Simulation summary

clean Ru(0001) surface, C atom (in C5O5W; bonded to O and W, and to 2 Ru of the surface) of the adsorbed product of the step W(CO)6 → W(CO)5* + CO*, adsorbed at a surface density of 0.99 × 10¹⁴ per cm² | r2SCAN ΔSCF on r2SCAN+rVV10 geometries (remark: its lab check passed, but had no case like this; the product may have lower forms) | binding energy of the C 1s photoemission line (zero at the Fermi level, calibrated using one measured line): 285.41 eV
amorphous SiO2 after drying, with 1.4 free OH/nm² and exposed, strained Si centers, C atom (bonded to 2 H and 2 C; C-C 1.51 to 1.52 Å) of intact adsorbed (benzene)(1,3-cyclohexadiene)ruthenium, adsorbed at a surface density of 0.69 × 10¹⁴ per cm² | r2SCAN ΔSCF on r2SCAN+rVV10 geometries (remark: its lab check passed, but had no case like this; one small patch, and a learned potential made the glass; the surface is metastable, as it has a lower form) | C 1s core-level binding energy (CLBE, from the surface's pre-adsorption vacuum level, aligned to one measured peak): 291.35 eV
hydroxylated monoclinic ZrO2 (-111) facet with 4.5 μ-OH groups per nm², C atom (bonded to 2 C and S) of intact adsorbed PhSH, adsorbed at a surface density of 0.75 × 10¹⁴ per cm² | HSE06 ΔSCF on r2SCAN+rVV10 geometries (remark: its lab check passed, but had no case like this; at best metastable, as a reacted form is lower) | C 1s core-level binding energy (CLBE, from the surface's pre-adsorption vacuum level, aligned to one measured peak): 290.60 eV
bare m-HfO2(-111) surface, C atom (bonded to 3 H and N; one of 5 alike) of intact adsorbed ZrCp(NMe2)3, adsorbed at a surface density of 0.76 × 10¹⁴ per cm² | r2SCAN ΔSCF on r2SCAN+rVV10 geometries (remark: its lab check passed, but had no case like this) | C 1s core-level binding energy (CLBE, from the surface's pre-adsorption vacuum level, aligned to one measured peak): 290.42 eV